Relaxed structures from a DFT study of interstitial Zn at the As core of the Lomer edge dislocation in GaAs (F-43m)

They can include metastable forms and reference structures, such as a clean host or a free molecule. Learned potentials proposed many of the starting structures, and made any amorphous part.

The defect in the dipole's cell (As280Ga280Zn, charge -1, net moment 0.5 μB), relaxed in r2SCAN:
561
Lattice="19.9079 -20.1493 -2.0116 19.9108 20.1493 1.9971 0 0 16.0337" pbc="T T T"
Ga 20.028 -17.986 -0.021
As 18.154 -16.486 -0.02
As 22.107 -16.545 -0.016
Ga 24.457 -12.261 -0.013
Ga 16.554 -12.168 -0.006
Ga 20.463 -12.246 -0.013
Ga 12.631 -12.028 0
As 26.524 -10.851 -0.013
As 18.536 -10.771 -0.009
As 22.466 -10.804 -0.013
As 10.616 -10.714 -0.001
As 14.635 -10.714 -0.006
Ga 8.631 -6.702 -0.003
Ga 12.593 -6.703 -0.007
Ga 16.491 -6.59 -0.01
Ga 20.358 -6.49 -0.013
Ga 24.379 -6.456 -0.012
Ga 28.501 -6.319 -0.02
Ga 32.552 -6.319 -0.021
As 10.615 -5.383 -0.005
As 6.73 -5.247 -0.004
As 14.498 -5.247 -0.008
As 18.339 -5.053 -0.009
As 22.295 -5.035 -0.013
As 26.341 -4.959 -0.002
As 34.71 -4.96 -0.004
As 30.526 -4.79 -0.005
Ga 9.394 -1.251 -0.006
Ga 11.824 -1.253 -0.004
Ga 5.573 -0.828 -0.004
Ga 15.648 -0.828 -0.007
Ga 1.578 -0.744 -0.001
Ga 19.651 -0.743 -0.006
Ga 23.681 -0.697 -0.001
Ga 37.371 -0.696 -0.007
Ga 27.747 -0.643 0.035
Ga 33.307 -0.641 0.032
As 19.747 -19.383 1.994
Ga 18.336 -15.086 1.994
Ga 22.3 -15.125 1.993
As 20.364 -13.662 1.994
As 24.378 -13.716 1.992
As 16.486 -13.545 1.997
Ga 10.614 -9.369 2
Ga 14.625 -9.366 1.996
Ga 18.533 -9.378 1.995
Ga 22.464 -9.361 1.992
Ga 26.52 -9.352 1.991
Ga 30.526 -9.344 1.993
As 8.61 -8.044 2.002
As 12.622 -8.045 1.998
As 16.572 -7.958 1.996
As 20.464 -7.91 1.994
As 24.459 -7.917 1.992
As 28.514 -7.819 1.995
Ga 10.608 -4.05 1.999
Ga 6.849 -3.886 2
Ga 14.371 -3.888 1.995
Ga 18.123 -3.641 1.994
Ga 22.072 -3.608 1.989
Ga 26.167 -3.487 1.998
Ga 34.886 -3.487 1.996
Zn 30.533 -3.314 1.999
As 8.79 -2.53 1.996
As 12.433 -2.531 2.001
As 5.145 -2.22 2.003
As 16.078 -2.219 2
As 19.99 -2.148 2.001
As 23.963 -2.113 2.005
As 37.087 -2.114 1.998
Ga 8.212 1.919 1.995
Ga 13.011 1.918 1.997
Ga 4.109 2.11 1.995
Ga 17.119 2.108 1.993
Ga 21.113 2.161 1.986
Ga 25.027 2.231 1.977
Ga 36.028 2.233 1.97
Ga 28.749 2.583 2.019
Ga 32.304 2.582 2.018
As 10.614 3.131 1.996
As 6.281 3.485 1.996
As 14.948 3.48 1.998
As 19.033 3.6 1.995
As 22.988 3.661 1.989
As 26.744 3.893 1.991
As 34.309 3.893 1.987
As 30.527 4.15 2.043
Ga 8.612 7.756 1.997
Ga 12.621 7.756 1.997
Ga 16.683 7.885 1.998
Ga 20.678 7.901 1.997
Ga 24.587 7.982 1.999
Ga 28.511 8.121 2.001
As 10.617 9.287 1.999
As 14.617 9.297 1.998
As 18.674 9.341 1.998
As 22.605 9.377 1.998
As 26.508 9.436 1.998
Ga 24.647 13.559 1.995
Ga 16.764 13.693 1.997
Ga 20.782 13.658 1.994
As 18.846 15.113 1.993
As 22.801 15.094 1.994
As 28.082 -1.954 2.071
As 32.97 -1.954 2.068
As 30.526 -4.805 3.945
Ga 20.028 -17.986 4.009
As 18.156 -16.486 4.009
As 22.107 -16.546 4.001
Ga 24.458 -12.26 3.997
Ga 16.554 -12.167 3.999
Ga 20.463 -12.245 4
Ga 12.632 -12.027 3.999
As 18.536 -10.77 4
As 22.466 -10.803 3.998
As 26.524 -10.849 3.996
As 10.616 -10.714 4.003
As 14.635 -10.713 4
Ga 8.632 -6.701 4.006
Ga 12.592 -6.703 4.001
Ga 16.489 -6.59 4.001
Ga 20.354 -6.489 3.999
Ga 24.371 -6.458 3.996
Ga 28.488 -6.308 4.013
Ga 32.564 -6.308 4.012
As 10.615 -5.382 4.005
As 6.732 -5.246 4.006
As 14.495 -5.247 4.003
As 18.334 -5.051 4.001
As 22.287 -5.03 4.001
As 26.318 -4.955 4
As 34.732 -4.956 3.997
Ga 9.399 -1.26 4.003
Ga 11.821 -1.263 4.006
Ga 5.617 -0.83 4.005
Ga 15.606 -0.83 4.002
Ga 1.681 -0.748 4.005
Ga 19.549 -0.749 4.001
Ga 23.443 -0.719 3.995
Ga 37.611 -0.718 3.988
Ga 27.254 -0.568 3.997
Ga 33.8 -0.565 3.995
As 7.79 0.535 4.002
As 13.436 0.533 4.006
As 3.773 0.707 4.005
As 17.457 0.704 4.004
As 21.394 0.764 4.002
As 25.217 0.849 3.999
As 35.837 0.85 3.99
As 28.818 1.209 4.009
As 32.231 1.206 4.007
Ga 10.616 4.663 4.003
Ga 6.432 4.93 4.003
Ga 14.798 4.928 4.004
Ga 18.839 5.021 4.003
Ga 22.806 5.062 4.002
Ga 26.665 5.257 4.001
Ga 34.388 5.258 3.996
Ga 30.527 5.507 4.001
As 8.594 6.246 4.002
As 12.638 6.245 4.003
As 16.762 6.429 4.004
As 20.777 6.483 4.004
As 24.656 6.604 4.002
As 28.518 6.782 4
As 32.536 6.782 3.997
Ga 14.623 10.797 4.002
Ga 18.678 10.786 4.002
Ga 22.607 10.77 4.002
Ga 26.515 10.784 4.001
As 16.683 12.23 4.001
As 20.676 12.238 4.001
As 24.569 12.191 4
As 12.628 12.33 4.006
Ga 19.069 16.541 3.995
Ga 23.013 16.507 3.998
As 21.148 18.001 4.003
Ga 30.525 -0.567 4.163
Ga 30.528 -2.872 5.521
As 19.61 -19.394 6.004
Ga 18.336 -15.085 6.013
Ga 22.298 -15.125 6.007
As 20.363 -13.661 6.008
As 24.376 -13.716 6.002
As 16.494 -13.535 6.009
Ga 10.615 -9.37 6.006
Ga 14.624 -9.367 6.004
Ga 18.532 -9.379 6.005
Ga 22.463 -9.36 6.003
Ga 26.517 -9.355 6.003
Ga 30.526 -9.345 5.995
As 8.611 -8.045 6.01
As 12.622 -8.046 6.006
As 16.571 -7.958 6.006
As 20.462 -7.91 6.005
As 24.458 -7.917 6.002
As 28.51 -7.828 6.003
Ga 10.608 -4.051 6.01
Ga 6.852 -3.888 6.015
Ga 14.368 -3.89 6.01
Ga 18.114 -3.644 6.009
Ga 22.05 -3.611 6.013
Ga 26.089 -3.521 6.014
Ga 34.964 -3.521 6.011
As 8.791 -2.53 6.009
As 12.432 -2.531 6.014
As 5.151 -2.22 6.008
As 16.073 -2.219 6.007
As 19.977 -2.147 6.004
As 23.932 -2.109 5.997
As 37.118 -2.108 5.99
As 27.958 -1.955 5.967
As 33.094 -1.954 5.964
Ga 8.212 1.919 6.01
Ga 13.011 1.918 6.012
Ga 4.11 2.11 6.014
Ga 17.118 2.108 6.013
Ga 21.112 2.161 6.016
Ga 25.024 2.233 6.021
Ga 36.029 2.234 6.012
Ga 28.741 2.59 5.989
Ga 32.311 2.589 5.986
As 10.614 3.13 6.01
As 6.281 3.485 6.009
As 14.948 3.48 6.012
As 19.032 3.6 6.013
As 22.986 3.662 6.017
As 26.738 3.9 6.016
As 34.314 3.899 6.011
As 30.526 4.149 5.958
Ga 8.612 7.757 6.007
Ga 12.622 7.757 6.007
Ga 16.683 7.887 6.009
Ga 20.678 7.902 6.009
Ga 24.587 7.983 6.005
Ga 28.511 8.122 5.999
As 10.617 9.286 6.005
As 14.618 9.299 6.007
As 18.674 9.343 6.009
As 22.605 9.378 6.006
As 26.508 9.437 6.005
Ga 24.65 13.559 6.006
Ga 16.772 13.69 6.005
Ga 20.786 13.66 6.006
As 18.854 15.118 6.007
As 22.805 15.096 6.005
As 30.526 -4.665 7.795
Ga 19.983 -17.998 8.011
As 22.075 -16.555 8.007
As 18.106 -16.504 8.012
Ga 24.455 -12.262 8.007
Ga 16.553 -12.163 8.013
Ga 20.461 -12.244 8.012
Ga 12.625 -12.034 7.998
As 26.521 -10.853 8.003
As 18.535 -10.768 8.012
As 22.465 -10.803 8.009
As 10.617 -10.714 8.009
As 14.629 -10.717 8.006
Ga 8.633 -6.705 8.017
Ga 12.592 -6.706 8.012
Ga 16.488 -6.593 8.014
Ga 20.354 -6.491 8.013
Ga 24.371 -6.465 8.012
Ga 28.534 -6.266 7.973
Ga 32.519 -6.266 7.973
As 10.615 -5.384 8.015
As 6.733 -5.249 8.018
As 14.495 -5.249 8.015
As 18.334 -5.054 8.013
As 22.29 -5.036 8.013
As 26.327 -4.97 8.006
As 34.724 -4.97 8.004
Ga 9.394 -1.252 8.014
Ga 11.824 -1.254 8.016
Ga 5.576 -0.828 8.015
Ga 15.645 -0.828 8.012
Ga 1.584 -0.743 8.015
Ga 19.645 -0.742 8.011
Ga 23.668 -0.695 8.006
Ga 37.384 -0.695 8
Ga 27.712 -0.625 8.002
Ga 33.342 -0.624 7.999
As 7.766 0.531 8.012
As 13.459 0.529 8.015
As 3.714 0.701 8.014
As 17.514 0.699 8.013
As 21.53 0.754 8.011
As 25.544 0.841 8.015
As 35.509 0.842 8.007
As 29.273 1.286 8.006
As 31.779 1.287 8.005
Ga 10.615 4.663 8.015
Ga 6.43 4.93 8.014
Ga 14.8 4.928 8.016
Ga 18.841 5.021 8.017
Ga 22.806 5.063 8.021
Ga 26.656 5.275 8.007
Ga 34.397 5.275 8.002
Ga 30.527 5.481 7.954
As 8.593 6.245 8.012
As 12.638 6.245 8.013
As 16.763 6.429 8.015
As 20.778 6.485 8.018
As 24.648 6.615 8.015
As 28.526 6.776 7.994
As 32.528 6.776 7.99
Ga 14.627 10.794 8.013
Ga 18.679 10.787 8.014
Ga 22.609 10.77 8.012
Ga 26.516 10.783 8.009
As 16.684 12.231 8.012
As 20.678 12.237 8.012
As 24.57 12.19 8.011
As 12.633 12.321 8.014
Ga 19.091 16.539 8.018
Ga 23.022 16.505 8.013
As 21.161 18.002 8.005
Ga 30.528 -3.392 9.916
As 19.581 -19.401 10.013
Ga 18.317 -15.095 10.014
Ga 22.285 -15.132 10.011
As 20.349 -13.669 10.012
As 24.367 -13.722 10.008
As 16.478 -13.543 10.014
Ga 10.615 -9.377 10.019
Ga 14.618 -9.376 10.015
Ga 18.532 -9.377 10.016
Ga 22.463 -9.361 10.013
Ga 26.522 -9.349 9.998
Ga 30.526 -9.344 9.999
As 8.613 -8.049 10.021
As 12.619 -8.049 10.017
As 16.566 -7.964 10.017
As 20.464 -7.91 10.016
As 24.459 -7.919 10.014
As 28.52 -7.813 9.976
Ga 10.608 -4.049 10.018
Ga 6.844 -3.883 10.021
Ga 14.377 -3.883 10.016
Ga 18.143 -3.637 10.014
Ga 22.11 -3.597 10.012
Ga 26.205 -3.511 10.003
Ga 34.849 -3.511 10.001
As 8.788 -2.529 10.017
As 12.434 -2.529 10.021
As 5.131 -2.223 10.018
As 16.093 -2.221 10.016
As 20.022 -2.149 10.014
As 24.027 -2.112 10.01
As 37.023 -2.113 10.003
As 28.197 -2.019 9.998
As 32.856 -2.019 9.996
Ga 8.198 1.916 10.017
Ga 13.024 1.915 10.019
Ga 4.082 2.105 10.02
Ga 17.145 2.103 10.018
Ga 21.157 2.15 10.018
Ga 25.091 2.207 10.023
Ga 35.962 2.208 10.014
Ga 28.795 2.64 10.001
Ga 32.259 2.64 9.999
As 10.614 3.125 10.017
As 6.264 3.48 10.016
As 14.964 3.475 10.019
As 19.063 3.59 10.018
As 23.035 3.643 10.02
As 26.768 3.903 10.011
As 34.285 3.903 10.007
As 30.526 4.242 10.001
Ga 8.612 7.756 10.015
Ga 12.621 7.756 10.016
Ga 16.686 7.885 10.019
Ga 20.68 7.903 10.021
Ga 24.589 7.987 10.018
Ga 28.518 8.116 9.999
As 10.617 9.287 10.011
As 14.62 9.294 10.014
As 18.676 9.342 10.019
As 22.606 9.38 10.019
As 26.515 9.433 10.01
Ga 24.651 13.556 10.019
Ga 16.773 13.684 10.021
Ga 20.786 13.658 10.02
As 18.851 15.112 10.019
As 22.805 15.093 10.016
Ga 19.98 -17.999 12.015
As 22.074 -16.556 12.013
As 18.102 -16.508 12.014
Ga 24.457 -12.26 12.008
Ga 16.551 -12.167 12.017
Ga 20.462 -12.246 12.012
Ga 12.625 -12.036 12.035
As 18.534 -10.772 12.016
As 22.465 -10.805 12.014
As 26.525 -10.849 12.004
As 10.616 -10.715 12.027
As 14.628 -10.719 12.024
Ga 8.631 -6.703 12.024
Ga 12.593 -6.704 12.019
Ga 16.492 -6.589 12.017
Ga 20.365 -6.483 12.017
Ga 24.38 -6.456 12.015
Ga 28.477 -6.348 12
Ga 32.575 -6.348 11.999
As 10.615 -5.383 12.022
As 6.73 -5.247 12.023
As 14.498 -5.247 12.02
As 18.342 -5.051 12.018
As 22.305 -5.026 12.017
As 26.347 -4.96 12.013
As 34.704 -4.961 12.011
As 30.526 -4.82 11.971
Ga 11.825 -1.251 12.023
Ga 9.393 -1.25 12.021
Ga 5.564 -0.828 12.022
Ga 15.658 -0.827 12.02
Ga 1.56 -0.744 12.024
Ga 19.668 -0.744 12.019
Ga 23.708 -0.701 12.019
Ga 37.344 -0.7 12.012
Ga 27.804 -0.643 12.018
Ga 33.25 -0.642 12.015
As 7.759 0.529 12.02
As 13.466 0.527 12.023
As 3.698 0.697 12.022
As 17.529 0.696 12.021
As 21.558 0.748 12.02
As 25.598 0.817 12.019
As 35.454 0.819 12.011
As 29.28 1.318 12.017
As 31.772 1.318 12.016
Ga 10.615 4.659 12.02
Ga 6.423 4.927 12.019
Ga 14.806 4.925 12.021
Ga 18.854 5.015 12.021
Ga 22.824 5.053 12.022
Ga 26.679 5.269 12.018
Ga 34.375 5.269 12.014
Ga 30.527 5.532 12.015
As 8.59 6.242 12.018
As 12.641 6.241 12.018
As 16.772 6.424 12.021
As 20.791 6.477 12.022
As 24.664 6.606 12.019
As 28.519 6.8 12.017
As 32.535 6.8 12.014
Ga 14.621 10.8 12.009
Ga 18.678 10.786 12.023
Ga 22.609 10.772 12.023
Ga 26.523 10.774 12.02
As 16.683 12.228 12.024
As 20.677 12.237 12.023
As 24.575 12.184 12.021
As 12.623 12.335 11.987
Ga 22.994 16.511 12.018
Ga 19.031 16.552 12.018
As 21.117 17.999 12.015
As 19.602 -19.396 14.021
Ga 18.335 -15.086 14.011
Ga 22.299 -15.125 14.012
As 20.363 -13.663 14.014
As 24.377 -13.715 14.013
As 16.491 -13.539 14.02
Ga 10.615 -9.37 14.029
Ga 14.624 -9.368 14.023
Ga 18.533 -9.38 14.019
Ga 22.465 -9.36 14.017
Ga 26.515 -9.362 14.013
Ga 30.525 -9.358 14.011
As 8.611 -8.046 14.028
As 12.622 -8.047 14.024
As 16.572 -7.959 14.021
As 20.464 -7.911 14.018
As 24.462 -7.917 14.018
As 28.511 -7.837 14.014
Ga 10.608 -4.048 14.025
Ga 6.843 -3.882 14.027
Ga 14.378 -3.882 14.022
Ga 18.145 -3.637 14.021
Ga 22.116 -3.596 14.022
Ga 26.214 -3.514 14.025
Ga 34.839 -3.515 14.023
Ga 30.529 -3.375 14.006
As 8.788 -2.528 14.023
As 12.434 -2.529 14.028
As 5.13 -2.223 14.027
As 16.094 -2.221 14.024
As 20.024 -2.15 14.024
As 24.034 -2.113 14.026
As 37.016 -2.113 14.02
As 28.203 -2.017 14.037
As 32.85 -2.016 14.034
Ga 8.197 1.916 14.023
Ga 13.025 1.915 14.025
Ga 4.081 2.104 14.025
Ga 17.146 2.103 14.023
Ga 21.159 2.149 14.022
Ga 25.098 2.2 14.022
Ga 35.955 2.201 14.014
Ga 28.794 2.641 14.034
Ga 32.259 2.642 14.032
As 10.614 3.125 14.023
As 6.263 3.479 14.023
As 14.965 3.475 14.025
As 19.065 3.589 14.025
As 23.04 3.639 14.023
As 26.767 3.903 14.025
As 34.286 3.903 14.021
As 30.526 4.243 14.029
Ga 8.611 7.756 14.019
Ga 12.622 7.756 14.019
Ga 16.683 7.886 14.019
Ga 20.679 7.901 14.022
Ga 24.591 7.983 14.022
Ga 28.518 8.114 14.036
As 10.617 9.286 14.015
As 14.616 9.299 14.015
As 18.675 9.34 14.024
As 22.607 9.376 14.022
As 26.515 9.43 14.028
Ga 24.646 13.56 14.022
Ga 16.764 13.693 14.024
Ga 20.776 13.665 14.024
As 18.836 15.122 14.023
As 22.797 15.096 14.021
As 7.764 0.531 16.028
As 13.46 0.528 16.031
As 3.711 0.7 16.03
As 17.517 0.698 16.029
As 21.537 0.752 16.028
As 25.563 0.83 16.027
As 35.49 0.832 16.02
As 29.277 1.29 16.028
As 31.777 1.291 16.026
Ga 10.615 4.663 16.024
Ga 6.43 4.931 16.024
Ga 14.799 4.928 16.026
Ga 18.84 5.021 16.023
Ga 22.806 5.061 16.019
Ga 26.659 5.27 16.033
Ga 34.394 5.27 16.029
As 8.594 6.247 16.024
As 12.638 6.246 16.024
As 16.762 6.43 16.025
As 20.778 6.483 16.024
As 24.651 6.61 16.025
As 28.526 6.774 16.041
As 32.528 6.774 16.038
Ga 14.628 10.787 16.023
Ga 18.677 10.787 16.027
Ga 22.609 10.768 16.026
Ga 26.516 10.782 16.027
As 16.68 12.231 16.027
As 20.676 12.235 16.024
As 24.569 12.189 16.025
As 12.631 12.311 16.025
Ga 22.992 16.511 16.025
Ga 19.026 16.553 16.028
As 21.115 17.999 16.026
Ga 30.527 5.479 16.078
